Simulation summary

HSE06 hybrid DFT gives the (100) surface of CrB-type LaGa (space group Cmcm) (6.7 Å film) an average DOS within approximately ±0.2 eV of the Fermi level of 1.073 states/eV per atom.